Crystal	Symmetry	Case	Theory	Remark	Lattice constant a [Å]
NaHF₂	#166	Pb incorporated on the Na sublattice, 1 in 8	DFT (r2SCAN)	doubtful	3.604